Task: estimate the r2SCAN+rVV10//rev-vdW-DF2 result for the reaction Ru(cymene)(chd)(g) + 5/2 (CH3)3CNH2(g) → Ru(s) + 47/4 C2H4(g) + 5/2 HCN(g) (chd: 1,3-cyclohexadiene, cymene: p-cymene) (remark: this method missed its lab check, putting depositions too far uphill).
Answer: reaction energy (electronic) 14.51 eV, reaction Gibbs energy at 200 °C with all gaseous species at partial pressures of 1 bar 4.75 eV, reaction Gibbs energy at 300 °C with all gaseous species at partial pressures of 1 bar 2.95 eV and reaction Gibbs energy at 400 °C with all gaseous species at partial pressures of 1 bar 1.17 eV

Task: estimate the r2SCAN+rVV10//rev-vdW-DF2 result for WCl5(g) + 5/3 NH3(g) → W(s) + 5/6 N2(g) + 5 HCl(g) (remark: this method missed its lab check, putting depositions too far uphill).
Answer: reaction energy (electronic) 2.41 eV, reaction Gibbs energy at 200 °C with all gaseous species at partial pressures of 1 bar -0.01 eV, reaction Gibbs energy at 300 °C with all gaseous species at partial pressures of 1 bar -0.40 eV and reaction Gibbs energy at 400 °C with all gaseous species at partial pressures of 1 bar -0.81 eV

Q: What does r2SCAN+rVV10//rev-vdW-DF2 give for the reaction 5 Ni(dmap)2(g) + 3 AlI3(g) → Ni5Al3(s) + 5 Hdmap(g) + 5 CH3N(CH3)CH2C(CH3)O(g) + 9/2 I2(g) (Hdmap: 1-dimethylamino-2-propanol, dmap: 1-dimethylamino-2-propoxide) (remark: this method missed its lab check, putting depositions too far uphill)?
A: The reaction energy (electronic) is 6.37 eV, the reaction Gibbs energy at 200 °C with all gaseous species at partial pressures of 1 bar is -0.53 eV, the reaction Gibbs energy at 300 °C with all gaseous species at partial pressures of 1 bar is -1.88 eV and the reaction Gibbs energy at 400 °C with all gaseous species at partial pressures of 1 bar is -3.20 eV.

Task: estimate the rev-vdW-DF2 result for the reaction Cu(hfac)(cod)(g) + AlH3(N(CH3)3)(g) → Cu(s) + AlH2(hfac)(g) + cod(g) + N(CH3)3(g) + 1/2 H2(g) (cod: 1,5-cyclooctadiene, hfac: hexafluoroacetylacetonate) (remark: this method missed its lab check, putting depositions too far uphill).
Answer: reaction energy (electronic) -0.96 eV, reaction Gibbs energy at 200 °C with all gaseous species at partial pressures of 1 bar -2.12 eV, reaction Gibbs energy at 300 °C with all gaseous species at partial pressures of 1 bar -2.35 eV and reaction Gibbs energy at 400 °C with all gaseous species at partial pressures of 1 bar -2.57 eV

Task: estimate the optB88-vdW//rev-vdW-DF2 result for the reaction TiCpCl3(g) → 1/4 TiC(s) + 7/2 C(s) + 3/4 TiCl4(g) + 5/4 CH4(g) (remark: this method missed its lab check, putting depositions too far uphill).
Answer: reaction energy (electronic) -1.55 eV, reaction Gibbs energy at 200 °C with all gaseous species at partial pressures of 1 bar -2.13 eV, reaction Gibbs energy at 300 °C with all gaseous species at partial pressures of 1 bar -2.23 eV and reaction Gibbs energy at 400 °C with all gaseous species at partial pressures of 1 bar -2.32 eV

Task: estimate the optB88-vdW//rev-vdW-DF2 result for the reaction 6 AlH3(N(CH3)3)(g) + RuO4(g) → RuAl6(s) + 6 N(CH3)3(g) + 5 H2(g) + 4 H2O(g) (remark: this method missed its lab check, putting depositions too far uphill).
Answer: reaction energy (electronic) -7.07 eV, reaction Gibbs energy at 200 °C with all gaseous species at partial pressures of 1 bar -11.51 eV, reaction Gibbs energy at 300 °C with all gaseous species at partial pressures of 1 bar -12.51 eV and reaction Gibbs energy at 400 °C with all gaseous species at partial pressures of 1 bar -13.51 eV

Q: What does rev-vdW-DF2 give for the reaction 1/2 [ScCl3]2(g) + 5/6 Si3H8(g) → ScSi(s) + 3/2 SiCl2(g) + 10/3 H2(g) (remark: this method missed its lab check, putting depositions too far uphill)?
A: The reaction energy (electronic) is 2.95 eV, the reaction Gibbs energy at 200 °C with all gaseous species at partial pressures of 1 bar is 0.89 eV, the reaction Gibbs energy at 300 °C with all gaseous species at partial pressures of 1 bar is 0.51 eV and the reaction Gibbs energy at 400 °C with all gaseous species at partial pressures of 1 bar is 0.13 eV.

Task: estimate the rev-vdW-DF2 result for the reaction Hf(CH3O)(MeCp)2(CH3)(g) + SiHCl3(g) → HfSi(s) + 2 cyclo[C(CH2)CHCHCHCH](g) + CO(g) + H2(g) + CH4(g) + 3 HCl(g) (remark: this method missed its lab check, putting depositions too far uphill).
Answer: reaction energy (electronic) 7.74 eV, reaction Gibbs energy at 200 °C with all gaseous species at partial pressures of 1 bar 3.13 eV, reaction Gibbs energy at 300 °C with all gaseous species at partial pressures of 1 bar 2.31 eV and reaction Gibbs energy at 400 °C with all gaseous species at partial pressures of 1 bar 1.48 eV

Task: estimate the rev-vdW-DF2 result for the reaction MoH2Cp2(g) + 4 SiHCl3(g) → MoSi2(s) + 2 SiCl4(g) + 5 C2H2(g) + H2(g) + 4 HCl(g) (remark: this method missed its lab check, putting depositions too far uphill).
Answer: reaction energy (electronic) 12.28 eV, reaction Gibbs energy at 200 °C with all gaseous species at partial pressures of 1 bar 6.81 eV, reaction Gibbs energy at 300 °C with all gaseous species at partial pressures of 1 bar 5.78 eV and reaction Gibbs energy at 400 °C with all gaseous species at partial pressures of 1 bar 4.75 eV

Task: estimate the r2SCAN+rVV10//rev-vdW-DF2 result for the reaction TiF4(g) + Si3H8(g) → TiSi2(s) + SiF4(g) + 4 H2(g) (remark: this method missed its lab check, putting depositions too far uphill).
Answer: reaction energy (electronic) -1.81 eV, reaction Gibbs energy at 200 °C with all gaseous species at partial pressures of 1 bar -3.11 eV, reaction Gibbs energy at 300 °C with all gaseous species at partial pressures of 1 bar -3.35 eV and reaction Gibbs energy at 400 °C with all gaseous species at partial pressures of 1 bar -3.60 eV

Q: What does r2SCAN+rVV10//rev-vdW-DF2 give for the reaction Ni(iPr-amd)2(g) + 3 Al(N(CH3)2)3(g) → NiAl3(s) + HiPr-amd(g) + CH3CHCH2(g) + 9 CH3NCH2(g) + CH3CCH(g) + CH3CN(g) + 9/2 H2(g) + NH3(g) (HiPr-amd: N,N'-diisopropylacetamidine, iPr-amd: N,N'-diisopropylacetamidinate) (remark: this method missed its lab check, putting depositions too far uphill)?
A: The reaction energy (electronic) is 15.70 eV, the reaction Gibbs energy at 200 °C with all gaseous species at partial pressures of 1 bar is 2.88 eV, the reaction Gibbs energy at 300 °C with all gaseous species at partial pressures of 1 bar is 0.60 eV and the reaction Gibbs energy at 400 °C with all gaseous species at partial pressures of 1 bar is -1.67 eV.

Q: What does rev-vdW-DF2 give for the reaction Cu(hfac)(cod)(g) + 3/2 [AlCl3]2(g) + 7/2 H2(g) → CuAl2(s) + Al(hfac)Cl2(g) + cod(g) + 7 HCl(g) (cod: 1,5-cyclooctadiene, hfac: hexafluoroacetylacetonate) (remark: this method missed its lab check, putting depositions too far uphill)?
A: The reaction energy (electronic) is 6.43 eV, the reaction Gibbs energy at 200 °C with all gaseous species at partial pressures of 1 bar is 4.18 eV, the reaction Gibbs energy at 300 °C with all gaseous species at partial pressures of 1 bar is 3.71 eV and the reaction Gibbs energy at 400 °C with all gaseous species at partial pressures of 1 bar is 3.26 eV.